Calculations on the Ga vacancy next to a Te-for-As substitution in cubic gallium monoarsenide (net charge -1, electron spin 1/2, roughly Cs local symmetry) with DD-PBE0 on HSE06 geometries (remark: sensitive to the k-mesh) yield a net spin on all the As atoms of 0.84 electrons, a net spin on all the Ga atoms of 0.15 electrons and a net spin on all the Te atoms of 0.01 electrons.